First-principles data

We ran r2SCAN+rVV10 on Li₂PbSnCl₆ (R3) and found that its hole effective mass in the ab plane is 4.6 m_0 and its hole eff. mass (c direction) is 4.0 m_0. We ran r²SCAN on RbV₂IO₈ (C2/m) and found that its mh* along b is 1.9 m_0, its hole effective mass at 2° from the a* axis is 3.0 m_0 and its m* of holes at 2° from the c-axis is 16 m_0. When ScIrCl₆ (C2) is calculated with r2SCAN+rVV10, the m* of holes at 15° from the c-axis is 2.2 m_0, the hole effective mass at 15° from the a* axis is 3.1 m_0 and the mh* along b is 4.5 m_0. We ran r²SCAN on strontium orthogermanate (I4/mmm) and found that its hole effective mass in the ab plane is 2.8 m_0 and its hole eff. mass (c direction) is 1.0 m_0.